Computed values

[PET-MAD-S 1.6 (machine-learned potential)] B4AlSbP2As2 (Imm2): atomic volume = 15 Å³/atom
[PET-OMat-S (machine-learned potential)] TaVPd6 (P4/mmm), substitutional hafnium impurity at the tantalum site (Hf_{Ta}), 1/4 substitution: energy of substitution = -1.7 eV
[r2SCAN+D3(BJ)] Ag2CdSiSeTe3 (Cm), (010) facet, 17.5 Å thin film (remark: doubtful: it includes the strain energy of another functional's geometry): surface energy σ = 0.5 J/m^2
[PET-MAD-S 1.6 (machine-learned potential)] HfNb2TiO8 (Pmm2), neutral Nb vacancy (site 1 of 2), 24-atom cell, from the pure elements (remark: doubtful): formation enthalpy = 4.4 eV
[r2SCAN+D3(BJ)] orthorhombic KNbO3: calculated widest band gap in the vicinity of the Fermi level = 2.431 eV, calculated occupied-unoccupied gap = 2.431 eV
[HSE] ZrWMo2S8 (P3m1), neutral missing sulfur atom (V_{S}) (site 8 of 8), supercell of 36 atoms: mean density of states in a window of roughly ±0.4 eV centred on EF = 0.141 states/eV per atom
[evGW0@r2SCAN] Cs4MgAs2 (R-3m): calculated band gap Eg = 1.4 eV
[HSE] LaIr2Al3 (Cmcm), (110) facet, 6.2 Å thin film: mean density of states in a window of roughly ±0.2 eV centred on EF = 0.403 states/eV per atom
[PBEsol+DMFT] Fe5Pt4Ni (Pmmm): largest paramagnetic-state d-shell local moment at long times = 2.492 Bohr magnetons, highest instantaneous on-site magnetic moment of the d electrons = 2.755 Bohr magnetons
[HSE] ScMnRuSi2 (I-4m2): mean density of states in a window of roughly ±0.4 eV centred on EF = 0.291 states/eV per atom, spin polarisation near the Fermi level = 7.31 %, max. atomic spin moment ms = 3.513 Bohr magnetons
[r²SCAN] V15Al (Pm-3m), neutral missing vanadium atom (Va_{V}) (site 1 of 4), supercell of 32 atoms: mean density of states in a window of roughly ±0.4 eV centred on EF = 1.368 states/eV per atom
[HSE] Y3Rh2AuIn3 (P-62m), Cd substituting for In, 16.7% Cd: mean density of states in a window of roughly ±0.4 eV centred on EF = 0.478 states/eV per atom